Simulation summary

Calculations on orthorhombic AlGa5As4Sb2 in Pmm2, no. 25 with DD-RSH-CAM (remark: doubtful: the k-mesh, or the interpolation on it, may be too coarse) yield a computed widest gap near the Fermi level of 1.011 eV and a computed gap between filled and empty levels of 1.011 eV. Calculations on the neutral V_Fe defect in tetragonal Fe2GaSi (iron gallium silicide) in P4/mmm, no. 123 (32-atom cell, from the pure elements) with GGA-PBEsol yield a formation energy of 1.1 eV. Calculations on PtTa2Te3Se3 in Cm with optB88-vdW yield a density of states within about 0.4 eV of the Fermi level of 0.240 states/eV per atom. With rMS-RPBEl, we obtain for LaBrI2 in Cmcm (remark: doubtful: it includes the strain energy of another functional's geometry) a formation energy of -1.7 eV per atom. Calculations on the P_Ge defect in stannite-type HgCu2GeS4 (1 in 4) with mBEEF (remark: doubtful: it includes the strain energy of another functional's geometry) yield a substitution energy of 1.7 eV. With GGA-PBEsol, we obtain for the Mg_Ca defect in tetragonal Ca2LaIn9 intermetallic in P4/mmm, no. 123 (1 in 4) a density of states within about 0.4 eV of the Fermi level of 0.487 states/eV per atom. With r2SCAN+SOC, we obtain for hexagonal ZrPdAg intermetallic in P63/mmc, no. 194 a density of states within about 0.4 eV of the Fermi level of 0.675 states/eV per atom. Calculations on tetragonal Nb2Co2Cu intermetallic in P4/mbm, no. 127 with GGA-PBEsol yield an elastic Debye temperature of 384.0 K. Calculations on hexagonal Zr3RhPd2Al3 intermetallic in P-62m, no. 189 with HSE yield a density of states within about 0.2 eV of the Fermi level of 0.455 states/eV per atom. With GGA-PBEsol, we obtain for a neutral In-on-Mg antisite in MgRh2In in P4/mmm (32-atom cell) a density of states within about 0.4 eV of the Fermi level of 0.326 states/eV per atom. With HISS+SOC, we obtain for a 2D sheet of rhombohedral HfSeHBr in R3m, no. 160 (3 layers) a computed smallest direct gap of 0.480 eV. With GGA-PBEsol, we obtain for a (100)-oriented surface of orthorhombic CsCuS (cesium copper sulfide) in Cmcm, no. 63 (7.9 Å film) an ionization potential of 2.7 eV. Calculations on the Te_S defect (next to 3 Hf and 3 Sc) in trigonal HfSc3C2S2 in P3m1, no. 156 (1 in 8) with OFR2 yield a density of states within about 0.4 eV of the Fermi level of 0.280 states/eV per atom. Calculations on hexagonal ordered V2In0.5Al0.5C in P-6m2, no. 187 with PET-OMAD-S (machine-learned potential) yield a bulk modulus of 161 GPa. With mBEEF, we obtain for a 2D sheet of monoclinic ordered In0.625Ga0.375Te0.5Se0.5 in Cm, no. 8 (2 layers) (remark: doubtful) an ionization potential of 5.4 eV. Calculations on the O_N defect (site 2 of 4) in trigonal Nb4Ta3C3N4 in P3m1, no. 156 (25% O) with GGA-PBEsol yield a density of states within about 0.4 eV of the Fermi level of 0.359 states/eV per atom. With GGA-PBEsol, we obtain for the P_C defect (next to 3 Hf and 3 Ti) in rhombohedral HfWTi2C4 (hafnium tungsten titanium carbide) in R-3m, no. 166 (1 in 16) a substitution energy of 1.0 eV. With r²SCAN, we obtain for trigonal HfTaZr intermetallic in P3m1, no. 156 (remark: doubtful) a volume of 21 Å³ per atom. With r2SCAN+D3(BJ)-ATM+SOC, we obtain for the (100) surface of GaAl4As3Sb2 in I-4m2 (4.2 Å film) (remark: doubtful: it includes the strain energy of another functional's geometry) a surface energy of 0.7 J/m². Calculations on the (111) surface of PdZn3 in Pm-3m (8.8 Å film) with HSE yield a work function of 4.7 eV. With BEEF-vdW, we obtain for As substituting for Se in TiPt2S5Se in P3m1 (1 in 4) (remark: doubtful: it relaxed to a cell whose proportions differ from the given one's by over 8%) a substitution energy of 1.7 eV. Calculations on the neutral V_Sb defect (site 1 of 2) in orthorhombic Sn4Sb3Te in Cmmm, no. 65 (32-atom cell) with GGA-PBEsol yield a density of states within about 0.4 eV of the Fermi level of 0.484 states/eV per atom. Calculations on monoclinic Fe7Ga3 intermetallic in C2/m, no. 12 with HSE yield a net magnetic moment of 1.9 μB per atom. With vdW-DF2, we obtain for monoclinic Nb2WMo2S10 (niobium tungsten molybdenum sulfide) in Cm, no. 8 a density of states within about 0.4 eV of the Fermi level of 0.408 states/eV per atom.